| crystal | space group | system | method | density of states within about 0.4 eV of the Fermi level [states/eV per atom] |
|---|---|---|---|---|
| TiTa2NbMo4 | R-3m | - | rev-vdW-DF2 | 0.993 |
| AgIn4Bi | Pm | lead dopant on an indium site (site 3 of 4), Pb doping level: 6.25% | PBEsol | 0.409 |